Calculated properties

- orthorhombic VWIr2 (Imma, no. 74): LDA (remark: doubtful: it includes the strain energy of another functional's geometry) formation energy referenced to the Cmmm phases of VIr and WIr 23.48 meV per atom
- orthorhombic VW3Ir4 (Imm2, no. 44): BEEF-vdW (remark: doubtful: the cell and its end members may not have kept one structure) formation energy referenced to the Cmmm phases of VIr and WIr 16.81 meV per atom